DFT results

ScAl7N8 (space group Cm), Ru on Al's site, an ordered alloy, on the 2a site with 4 N neighbours at a mean 1.91 Å by r2SCAN meta-GGA → distance between Ru and its nearest neighbor N in the +3 charge state 1.85 Å, off-centre displacement of the Ru atom at charge +3 0.15 Å, distance between Ru and its nearest neighbor N in the +2 charge state 1.89 Å, off-centre displacement of the Ru atom at charge +2 0.25 Å, distance between Ru and its nearest neighbor N in the +1 charge state 1.92 Å, off-centre displacement of the Ru atom at charge +1 0.34 Å